First-principles data

According to PBEsol on HSE06 geometries, a pair made of a magnesium-for-silicon substitution and an interstitial fluorine atom (Mg_Si–F_i) in 4H-SiC (4H polytype, charge +1, spin 1, on the quasi-cubic site of Si, about Cs symmetry, nucleus: Si with 4 C at 1.85 to 1.95 Å and 1 Mg at 2.58 Å, 1.87 Å from the atom with the most spin, mean of 2 alike) has a net spin within the atom's Voronoi cell of 0.013 electrons. According to DFT-HSE06, a tungsten-for-hafnium substitution (WHf) in o-HfO2 [Pca21] (charge +1, spin 1/2, about C1 symmetry, nucleus: Hf with 7 O at 2.02 to 2.24 Å, 3.39 Å from the atom with the most spin) (remark: the electron may be partly the host's own) has a net spin within the atom's Voronoi cell of 0.005 electrons and a d contribution to the site's PAW-sphere spin magnetisation of 0.004 electrons.